Relaxed structures from a DFT study of these cases:
- an N dangling bond (backed by two Si and one Al) with O in place of the N near the interface of Si3N4 on the polar faces of Al0.25Ga0.75N
- an N dangling bond (backed by two Si and one Al) near the interface of Si3N4 on the polar faces of Al0.25Ga0.75N

They can include metastable forms and reference structures, such as a clean host or a free molecule. Learned potentials proposed many of the starting structures, and made any amorphous part.

A periodic cell (Al20Ga55H20N145OSi50, charge +1, net moment 1 μB), relaxed in HSE06:
291
Lattice="11.4786 0 0 -0.4415 11.4701 0 -0.3003 -0.2072 23.7841" pbc="T T T"
H 7.296 10.307 0.022
N 10.198 1.202 0.471
N 0.04 6.633 0.535
N 9.174 4.411 0.679
N 6.99 1.98 0.803
N 3.831 2.715 0.834
N 0.751 3.523 0.836
N 6.088 5.026 0.768
N 10.563 9.681 0.832
N 4.303 11.078 0.77
N 8.305 7.372 0.924
N 5.243 8.041 0.921
N 2.123 8.9 0.851
N 1.636 0.416 0.96
N 3.099 5.806 0.967
N 7.47 10.419 1.009
Ga 8.742 2.498 1.244
Ga 10.14 7.858 1.338
Al 9.251 10.969 1.321
Ga 6.539 0.273 1.424
Ga 3.362 0.893 1.44
Al 0.405 1.679 1.357
Ga 5.686 3.19 1.403
Ga 10.952 4.872 1.397
Ga 7.833 5.573 1.446
Ga 1.788 7.051 1.379
Al 0.838 10.189 1.428
Ga 2.578 4.095 1.463
Al 4.762 6.268 1.461
Ga 3.9 9.33 1.499
Ga 6.987 8.63 1.551
N 9.226 10.934 3.24
N 0.357 1.754 3.275
N 8.791 2.513 3.254
N 10.963 4.845 3.311
N 10.101 7.838 3.299
N 0.861 10.073 3.336
N 6.526 0.201 3.374
N 3.493 0.953 3.387
N 5.66 3.319 3.362
N 2.574 4.052 3.411
N 7.824 5.544 3.371
N 4.825 6.326 3.382
N 1.732 7.11 3.378
N 3.897 9.319 3.426
N 6.947 8.61 3.459
Ga 1.686 0.444 3.917
Ga 10.097 1.239 3.94
Ga 6.998 2.009 3.927
Al 3.04 5.827 3.924
Ga 10.546 9.645 3.933
Ga 3.902 2.751 3.991
Ga 0.802 3.518 3.966
Ga 9.202 4.284 3.95
Al 6.087 5.053 3.979
Ga -0.034 6.605 3.995
Ga 8.329 7.339 3.981
Al 5.214 8.076 4.019
Al 2.138 8.851 4.002
Ga 7.452 10.431 3.972
Ga 4.344 11.14 4.037
N 1.694 0.454 5.896
N 10.096 1.221 5.896
N 6.987 1.952 5.905
N 3.893 2.744 5.938
N 0.774 3.538 5.926
N 9.251 4.295 5.904
N 6.104 5.039 5.868
N 2.998 5.837 5.858
N -0.032 6.554 5.949
N 8.333 7.355 5.921
N 5.19 8.123 5.902
N 2.164 8.845 5.907
N 10.535 9.645 5.887
N 7.421 10.448 5.928
N 4.367 11.123 5.991
Al 6.546 0.206 6.532
Ga 8.762 2.492 6.508
Ga 5.668 3.252 6.53
Ga 2.568 4.045 6.52
Al 10.981 4.796 6.521
Ga 7.873 5.552 6.496
Ga 4.772 6.317 6.52
Al 1.721 7.088 6.495
Ga 10.111 7.868 6.533
Ga 6.973 8.638 6.509
Al 3.894 9.358 6.527
Ga 0.831 10.139 6.548
Ga 9.21 10.91 6.541
Ga 3.452 0.955 6.562
Ga 0.384 1.73 6.552
N 6.534 0.206 8.442
N 10.989 4.784 8.422
N 7.825 5.545 8.437
N 1.727 7.086 8.394
N 3.921 9.32 8.423
N 3.423 0.988 8.532
N 0.416 1.69 8.53
N 8.758 2.493 8.455
N 5.631 3.276 8.495
N 2.61 3.998 8.493
N 4.822 6.311 8.492
N 10.103 7.902 8.479
N 6.938 8.616 8.46
N 0.847 10.179 8.528
N 9.211 10.906 8.496
Ga 9.195 4.301 9.022
Al 6.106 5.026 9.046
Ga -0.043 6.596 9.024
Ga 8.31 7.351 9.013
Al 5.216 8.086 9.043
Ga 10.087 1.226 9.104
Ga 6.983 1.989 9.08
Al 3.9 2.742 9.089
Ga 0.834 3.505 9.114
Ga 3.02 5.805 9.087
Ga 2.157 8.85 9.115
Ga 7.428 10.4 9.08
Ga 4.309 11.121 9.068
Al 1.715 0.443 9.165
Ga 10.558 9.684 9.185
N 6.125 4.993 10.948
N 8.335 7.372 10.926
N 5.194 8.08 10.949
N 3.908 2.745 11.005
N 9.193 4.304 10.95
N -0.021 6.634 10.953
N 7.433 10.401 11.047
N 4.264 11.031 11.019
N 1.684 0.441 11.094
N 10.068 1.286 11.053
N 7.039 1.972 11.056
N 0.816 3.488 11.128
N 2.962 5.82 11.063
N 2.183 8.793 11.097
N 10.557 9.743 11.211
Ga 10.959 4.86 11.52
Ga 6.471 0.158 11.584
Al 0.349 1.697 11.644
Al 8.787 2.569 11.572
Ga 5.679 3.218 11.602
Ga 7.863 5.611 11.575
Ga 4.785 6.257 11.558
Ga 10.089 7.892 11.599
Ga 6.98 8.59 11.557
Al 3.918 9.264 11.64
Ga 3.473 0.939 11.712
Ga 2.606 4.021 11.697
Al 1.66 7.061 11.681
Ga 9.133 11.016 11.749
Ga 0.937 10.105 11.855
H 0.244 1.544 13.229
H 3.691 1.124 13.287
N 6.128 0.035 13.415
N 8.928 2.938 13.381
N 10.774 5.195 13.449
N 6.93 8.258 13.443
N 8.051 5.755 13.498
N 5 6.066 13.47
N 9.964 7.802 13.492
O 3.984 8.492 13.507
N 1.39 7.115 13.562
N 3.003 4.24 13.705
N 9.038 -0.008 13.803
N 5.598 3.125 13.755
N 1.607 9.803 13.805
H 6.585 3.361 13.916
H -0.042 4.532 13.869
Si 9.134 4.557 13.929
Si 8.364 7.398 14.005
Si 5.445 7.604 14.038
Si -0.24 6.833 14.114
H 0.469 2.674 14.305
Si 4.66 4.628 14.275
Si 2.397 8.322 14.308
H 9.34 10.973 14.353
Si 5.661 1.338 14.456
Si 6.975 11.179 14.482
Si 8.859 1.713 14.56
N 0.549 3.418 15.011
Si 0.924 10.592 15.095
N 7.29 1.376 15.164
Si 2.131 3.953 15.209
N 1.549 0.802 15.345
N 10.697 10.651 15.507
N 9.191 4.313 15.598
N 10.125 1.841 15.747
N 3.35 2.799 15.675
N 5.662 7.673 15.734
N 8.442 7.847 15.709
N 4.674 0.523 15.758
N 6.591 10.184 15.787
N -0.401 6.793 15.864
Si 10.604 3.466 16.033
N 4.742 4.847 15.984
N 2.821 8.049 15.99
Si -0.078 0.806 16.115
Si 3.037 1.199 16.101
H 9.024 5.104 16.204
N 1.953 5.301 16.271
Si 7.021 8.595 16.287
Si 9.788 7.587 16.746
Si 4.37 7.956 16.75
N 1.288 10.024 16.737
Si 5.274 10.886 16.768
H 6.426 2.073 16.937
Si 4.551 3.361 16.863
Si 0.471 5.776 17.018
Si 3.456 5.422 17.079
Si -0.364 10.2 17.134
Si 2.51 9.176 17.447
N 4.234 9.602 17.364
N 11.072 4.228 17.464
N 5.691 2.37 17.583
N 2.592 1.4 17.742
H 6.812 6.053 17.695
N -0.134 0.319 17.839
N 10.289 8.923 17.773
N 9.399 6.437 17.944
N 6.834 0.134 18.028
N 3.484 4.012 18.044
N 4.064 6.73 17.96
N 7.062 8.774 18.001
H 2.009 0.662 18.114
N 0.595 6.768 18.441
H 8.727 2.159 18.568
Si 7.928 6 18.654
Si 7.36 10.371 18.724
Si 2.673 2.737 18.8
Si 10.062 3.903 18.908
Si 5.895 1.287 19.022
N 9.662 2.221 18.955
N 8.357 4.438 19.204
Si 10.563 6.527 19.235
N 2.112 8.855 19.177
Si 10.369 0.693 19.261
N 8.974 10.686 19.332
Si 10.102 9.309 19.477
Si 6.5 8.136 19.573
Si 4.277 6.298 19.69
N 4.979 -0.06 19.81
N 1.309 3.042 19.825
Si 1.6 7.279 19.789
N 10.937 4.99 19.928
N 3.837 2.293 19.953
N 5.417 4.913 20.022
N 2.562 5.873 20.116
N 7.494 6.869 20.1
N 4.894 7.94 20.129
N 6.403 2.494 20.226
N 9.888 7.79 20.167
N 6.642 9.765 20.167
N 2.138 0.336 20.335
Si 7.107 4.064 20.302
N -0.027 9.902 20.418
Si 1.717 10.078 20.412
Si 1.127 4.669 20.473
Si 4.897 3.373 20.615
Si 3.77 0.735 20.653
Si 4.782 9.752 20.655
Si 1.126 1.607 20.904
H -0.387 10.711 20.938
N 10.988 0.943 20.987
Si 8.688 7.383 21.323
H 0.144 8.228 21.344
N 0.691 7.37 21.393
N 3.135 9.905 21.51
Si 7.259 10.101 21.769
N 8.373 0.284 22.015
N 7.343 4.332 22.037
N 0.773 4.834 22.182
N 9.544 6.036 22.209
N 8.193 8.75 22.176
H 7.569 0.833 22.335
N 4.061 0.948 22.328
N 4.502 3.647 22.265
N 5.527 10.159 22.251
Si 9.81 1.258 22.377
N 1.665 2.301 22.391
N 10.107 3.039 22.38
H 5.455 6.139 22.396
Si -0.17 6.244 22.497
Si 8.956 4.41 22.691
Si 5.757 4.752 22.8
Si 4.048 10.836 22.806
Si 3.417 2.416 22.899
Si 0.366 3.353 22.897
H 1.89 8.682 23.615
H 10.218 9.457 23.594
H 7.95 7.325 23.699
H 4.974 7.883 23.686
